DFT results

According to N12, the neutral point defect Zr_Hf (site 2 of 2) in Hf4Zr3N7 (C2/m) (42-atom cell) has a density of electronic states g(E) within roughly 0.4 eV on either side of the Fermi level of 0.327 states/eV per atom. At the OFR2 level, Cl substituting for N in MoN (P63/mmc) (25% Cl) shows a density of electronic states g(E) within roughly 0.4 eV on either side of the Fermi level of 0.518 states/eV per atom.